Computed values

Compound	Symmetry	Case	Theory	Result
ordered Hf0.4Zr0.2Ti0.4N	R-3m	-0.75% uniaxial strain along [0001]	MACE-MPA-0 (machine-learned potential)	volume 10.9 Å³/atom
lanthanum cobalt arsenide LaCo2As2	I4/mmm	on the lattice of LaCo2P2	GGA-PBE	density of states at the Fermi level 0.891 states/eV per atom; spin polarisation near the Fermi level 40.93 %; largest spin moment on one atom 0.254 μB